| Compound | Case | Theory | Remark | Result |
|---|---|---|---|---|
| SiCl2OC(CH3)(CHC(CH3)(O)) on the Co/Si-terminated CoSi2(110) surface | - | rev-vdW-DF2 | this method missed its lab check | formation energy (against CH4(g), H2O(g), SiH4(g), HCl(g) and H2(g)) 0.92 eV |
| Al(EtCp)I adsorbed on Al-terminated Ni2Al3(10-11) | - | rev-vdW-DF2 | this method missed its lab check; some starts fell apart, so it may be short-lived | formation energy (against Al(s), CH4(g), HI(g) and H2(g)) 4.03 eV |
| F_O in low-density a-InGaZnO4 (4.75 g/cm³) | at an O site originally bonded to Ga at 1.88 Å, In at 2.10 Å, In at 2.22 Å, Zn at 2.47 Å, Fermi level at the conduction band minimum, against ½F2 and ½O2 | DD-PBE0 | a learned potential made the glass; not checked against measurements; one site in one model; may include the glass's own relaxation; includes a lasting rearrangement of the glass | formation energy (charge -1) -1.09 eV |
| CH3C(CH3)NCH adsorbed on the (100) facet of NiAl with Al as the terminating layer | - | optB88-vdW//rev-vdW-DF2 | the same calculation in rev-vdW-DF2 missed its lab check | formation energy (against CH4(g), NH3(g) and H2(g)) 2.49 eV |